cubic ZrC in Fm3̄m, vacancy-assisted Sn migration, substitutional on the C site, paired with V_C / r2SCAN (remark: not checked against measurements; activation energies built on it missed their lab check) / 3D migration barrier: 3.19 eV / E_saddle,max (solute hops) − E_min (solute–vacancy pair): 2.32 eV
Ta in Im-3m, La migration by the vacancy mechanism, on Ta's site, paired with a vacancy of Ta / PBEsol on r2SCAN geometries (remark: not checked against measurements) / 3D migration barrier: 1.52 eV / E_saddle,max (solute hops) − E_min (solute–vacancy pair): 1.52 eV / vacancy–solute binding energy, positive for attraction: 1.40 eV
diffusion of the pair of substitutional As and a vacancy on Si sites along the (011) twin boundary in C54 TiSi2, a < b < c / r2SCAN (remark: not checked against measurements) / migration activation energy E_a,m parallel to [100]: 1.36 eV / migration activation energy E_a,m parallel to [011̄]: 1.30 eV / minimum migration barrier over directions, relative to the bulk value: 0.60 eV / migration barrier in the easiest direction minus the bulk's, plus the segregation energy: 0.02 eV
cubic NiSi₂ in Fm3̄m, vacancy-assisted Cr migration, substitutional on the Ni site, paired with V_Ni / RPBE on r2SCAN geometries (remark: not checked against measurements; activation energies built on it missed their lab check) / 3D migration barrier: 3.00 eV / E_saddle,max (solute hops) − E_min (solute–vacancy pair): 3.00 eV
diffusion of the substitutional Si–Ru-vacancy pair along the Σ3 (112)[11̄0] STGB of CsCl-type RuAl / RPBE (remark: not checked against measurements; the defect's lowest form includes an antisite, and might come apart; a path might leave an antisite behind) / migration activation energy E_a,m parallel to [11̄0]: 2.17 eV / migration activation energy E_a,m parallel to [111̄]: 2.63 eV
diffusion of the substitutional Pt–Ni-vacancy pair along the Σ3 (111)[11̄0] STGB of CsCl-type NiAl / RPBE (remark: not checked against measurements; a lower path may exist) / migration activation energy E_a,m parallel to [11̄0]: 2.31 eV / migration activation energy E_a,m parallel to [112̄]: 2.31 eV / minimum migration barrier over directions, relative to the bulk value: -0.29 eV / migration barrier in the easiest direction minus the bulk's, plus the segregation energy: -0.69 eV
hexagonal ZrB₂ in P6/mmm, vacancy-assisted Cd migration, substitutional on the Zr site, paired with V_Zr / r2SCAN (remark: not checked against measurements; activation energies built on it missed their lab check) / migration barrier within the (001) plane: 5.01 eV / upper bound on the migration barrier for three-dimensional diffusion: 8.47 eV / E_saddle,max (solute hops) − E_min (solute–vacancy pair): 0.77 eV
Ti5Si3 in P63/mcm, Be migration by the vacancy mechanism, on Ti's site, paired with a vacancy of Ti / r2SCAN (remark: not checked against measurements; an upper bound; activation energies built on it missed their lab check) / energy barrier for migration parallel to [001]: 2.51 eV / upper bound on the migration barrier for three-dimensional diffusion: 2.91 eV / E_saddle,max (solute hops) − E_min (solute–vacancy pair): 1.18 eV
trigonal Nb₂N in P3̄1m, Ga interstitial migration / RPBE on r2SCAN geometries (remark: not checked against measurements) / migration barrier within the (001) plane: 1.66 eV / 3D migration barrier: 2.88 eV / formation energy of the highest transition state for Ga migration, referenced to bulk Ga: 6.12 eV / energy cost of the true interstitial over the most stable form, where it replaces a host atom on its site: 0.41 eV / migration barrier for purely interstitial diffusion, without occupying a host lattice site: 1.25 eV
diffusion of the pair of substitutional Cu and a vacancy on N sites along the Σ13 (510)[001] symmetric tilt grain boundary in rock-salt TiN / PBEsol (remark: not checked against measurements) / migration activation energy E_a,m parallel to [001]: 2.57 eV
Ni3Si in Pm-3m, Cd migration by the vacancy mechanism, on Ni's site, paired with a vacancy of Ni / RPBE on r2SCAN geometries (remark: not checked against measurements; an upper bound; activation energies built on it missed their lab check) / 3D migration barrier: 1.11 eV / E_saddle,max (solute hops) − E_min (solute–vacancy pair): 0.25 eV
diffusion of the pair of substitutional Cl and a vacancy on Al sites along the coincidence interface of Al3Sc(111) with Si-terminated 3C-SiC(111), 4:13 supercell match, relative rotation 13.9°, with the strain (4.1% and 4.1%) applied to SiC / RPBE (remark: the same calculation in r2SCAN missed its lab check; an idealized interface; a lower path may exist) / migration activation energy E_a,m parallel to [101̄]: 2.08 eV / migration activation energy E_a,m parallel to [1̄21̄]: 2.08 eV / minimum migration barrier over directions, relative to the bulk value: 0.67 eV / migration barrier in the easiest direction minus the bulk's, plus the segregation energy: -1.14 eV
orthorhombic MoN in Pnma, Ga interstitial migration, cell edges ordered b < c < a / PBEsol on r2SCAN geometries (remark: not checked against measurements; the perfect host can distort, which makes this less sure) / energy barrier for migration parallel to [010]: 2.28 eV / migration barrier within the (100) plane: 2.34 eV / 3D migration barrier: 3.77 eV / formation energy of the highest transition state for Ga migration, referenced to bulk Ga: 9.48 eV / energy cost of the true interstitial over the most stable form, where it replaces a host atom on its site: 1.42 eV / migration barrier for purely interstitial diffusion, without occupying a host lattice site: 2.35 eV
diffusion of the pair of substitutional Cu and a vacancy on Al sites in bulk CsCl-type IrAl / PBEsol (remark: not checked against measurements) / migration energy barrier: 2.55 eV
hexagonal Zr in P6₃/mmc, vacancy-assisted Be migration, substitutional on the Zr site, paired with V_Zr / PBEsol on r2SCAN geometries (remark: not checked against measurements) / migration barrier within the (001) plane: 1.00 eV / upper bound on the migration barrier for three-dimensional diffusion: 1.04 eV / E_saddle,max (solute hops) − E_min (solute–vacancy pair): 1.00 eV / vacancy–solute binding energy, positive for attraction: 0.01 eV
alpha-quartz GeO₂ in P3₁21, Ar interstitial migration, path: the lowest for long-range travel along one line, charge 0 / r2SCAN (remark: not checked against measurements) / E_m: 0.21 eV / volume of migration, defined as +∂E_m/∂p: 2.2 Å³ / strain derivative of the migration barrier for biaxial strain in the (001) plane (tensile positive): -14 meV/% / lower limit over orientations of the slope of hopping barrier versus tensile strain, uniaxial loading along [100]: -79 meV/% / largest (most positive) strain coefficient of the migration energy among orientations, under uniaxial tension along [100]: 32 meV/%
tetragonal IrO₂ in P4₂/mnm, Ti interstitial migration / PBEsol on r2SCAN geometries (remark: not checked against measurements; a structure wasn't relaxed in its final electronic state) / energy barrier for migration parallel to [001]: 0.11 eV / 3D migration barrier: 1.51 eV / formation energy of the highest transition state for Ti migration, referenced to bulk Ti: -1.40 eV
adsorbed Si atom on Pd-terminated Pd₂Si(112̄0) (Fe₂P type), unreconstructed, termination with the lowest surface energy / RPBE (remark: the same calculation in r2SCAN missed its lab check on pure metals' adatoms; a lower path may exist; no saddle was resolved above the path's highest minimum; the saddle point is unconfirmed; this ideal face wouldn't be stable in equilibrium; the crystal distorts easily, so it may depend on the cell) / barrier height for migration along the [001] direction: 0.83 eV / activation energy for diffusion along [001] (formation + migration), stoichiometric crystal at 300 °C: 1.06 eV / migration energy barrier E_m along [001] with respect to the path's lowest metastable configuration: 0.29 eV / migration energy barrier transverse to [001]: 0.96 eV / E_f + E_m, diffusion ⊥ [001], stoichiometric, 300 °C: 1.18 eV
hexagonal VN in P6̄m2, vacancy-assisted Ir migration, substitutional on the N site, paired with V_N / RPBE on r2SCAN geometries (remark: not checked against measurements; an upper bound; activation energies built on it missed their lab check) / 3D migration barrier: 3.43 eV / E_saddle,max (solute hops) − E_min (solute–vacancy pair): 0.96 eV
cubic Nb in Im3̄m, Zn interstitial migration / optB86b-vdW on r2SCAN geometries (remark: not checked against measurements; activation energies built on it missed their lab check) / 3D migration barrier: 0.14 eV
cubic OsAl in Pm3̄m, vacancy-assisted Mn migration, substitutional on the Os site, paired with V_Os / RPBE on r2SCAN geometries (remark: not checked against measurements; an upper bound; activation energies built on it missed their lab check) / 3D migration barrier: 2.78 eV / E_saddle,max (solute hops) − E_min (solute–vacancy pair): 2.11 eV
tetragonal Ru₂Al₃ in I4/mmm, vacancy-assisted Ge migration, substitutional on the Al site, paired with V_Al / r2SCAN (remark: not checked against measurements; an upper bound; activation energies built on it missed their lab check) / migration barrier within the (001) plane: 1.05 eV / upper bound on the migration barrier for three-dimensional diffusion: 3.52 eV / E_saddle,max (solute hops) − E_min (solute–vacancy pair): 0.98 eV
zinc-blende AlAs in F-43m, La migration by the vacancy mechanism, path: the lowest for long-range travel, on Al's site, paired with a vacancy of Al, charge -3 / HSE06 (remark: not checked against measurements) / E_m: 2.43 eV / volume of migration, defined as +∂E_m/∂p: -6.2 Å³ / rate of change of the diffusion barrier with equibiaxial tensile strain in the (001) plane, lowest value over orientations: -27 meV/% / dE_m/dε for in-plane biaxial strain, (001) plane (ε > 0 in tension, max. over orientations): 106 meV/% / lower limit over orientations of the slope of hopping barrier versus tensile strain, uniaxial loading along [110]: -46 meV/% / largest (most positive) strain coefficient of the migration energy among orientations, under uniaxial tension along [110]: 112 meV/%
V2N in P-31m, Fe migration by the vacancy mechanism, on V's site, paired with a vacancy of V / optB86b-vdW on r2SCAN geometries (remark: not checked against measurements; activation energies built on it missed their lab check) / migration barrier within the (001) plane: 2.44 eV / upper bound on the migration barrier for three-dimensional diffusion: 2.65 eV / E_saddle,max (solute hops) − E_min (solute–vacancy pair): 1.99 eV
diffusion of the pair of substitutional Si and a vacancy on Ta sites along the (10-12) twin boundary in WC-type TaN / PBEsol (remark: not checked against measurements) / migration activation energy E_a,m parallel to [12̄10]: 3.26 eV / migration activation energy E_a,m parallel to [101̄1̄]: 3.99 eV
c-BN, vacancy-assisted diffusion of substitutional Zr on B sites, path: the lowest for long-range travel, charge -2 / PBEsol (remark: not checked against measurements) / E_m: 4.86 eV / volume of migration, defined as +∂E_m/∂p: 1.2 Å³ / rate of change of the diffusion barrier with equibiaxial tensile strain in the (001) plane, lowest value over orientations: -153 meV/% / dE_m/dε for in-plane biaxial strain, (001) plane (ε > 0 in tension, max. over orientations): 164 meV/% / lower limit over orientations of the slope of hopping barrier versus tensile strain, uniaxial loading along [110]: -227 meV/% / largest (most positive) strain coefficient of the migration energy among orientations, under uniaxial tension along [110]: 201 meV/%
diffusion of the pair of substitutional As and a vacancy on Si sites along the (211) twin boundary in C11b WSi2 / RPBE (remark: not checked against measurements) / migration activation energy E_a,m parallel to [12̄0]: 1.61 eV / migration activation energy E_a,m parallel to [215̄]: 1.61 eV / minimum migration barrier over directions, relative to the bulk value: 0.70 eV
hexagonal Ta₂AlC in P6₃/mmc, vacancy-assisted Sn migration, substitutional on the Al site, paired with V_Al / optB86b-vdW on r2SCAN geometries (remark: not checked against measurements; activation energies built on it missed their lab check) / migration barrier within the (001) plane: 0.64 eV / E_saddle,max (solute hops) − E_min (solute–vacancy pair): 0.56 eV
hexagonal Ti₂AlC in P6₃/mmc, vacancy-assisted La migration, substitutional on the Al site, paired with V_Al / r2SCAN (remark: not checked against measurements; activation energies built on it missed their lab check) / migration barrier within the (001) plane: 0.65 eV / E_saddle,max (solute hops) − E_min (solute–vacancy pair): 0.16 eV
HfB2 in P6/mmm, Fe migration by the interstitial mechanism / optB86b-vdW on r2SCAN geometries (remark: not checked against measurements; a moment differs between the k-meshes; a structure wasn't relaxed in its final electronic state) / migration barrier within the (001) plane: 1.46 eV / 3D migration barrier: 2.04 eV / energy cost of the true interstitial over the most stable form, where it replaces a host atom on its site: 1.07 eV / migration barrier for purely interstitial diffusion, without occupying a host lattice site: 0.40 eV
hexagonal Hf in P6₃/mmc, vacancy-assisted Ta migration, substitutional on the Hf site, paired with V_Hf / optB86b-vdW on r2SCAN geometries (remark: not checked against measurements) / migration barrier within the (001) plane: 0.98 eV / upper bound on the migration barrier for three-dimensional diffusion: 1.11 eV / E_saddle,max (solute hops) − E_min (solute–vacancy pair): 0.98 eV / vacancy–solute binding energy, positive for attraction: 0.07 eV
tetragonal Nb₄N₃ in I4/mmm, Pt interstitial migration / optB86b-vdW on r2SCAN geometries (remark: not checked against measurements) / migration barrier within the (001) plane: 3.43 eV / upper bound on the migration barrier for three-dimensional diffusion: 4.05 eV / formation energy of the highest transition state for Pt migration, referenced to bulk Pt: 7.20 eV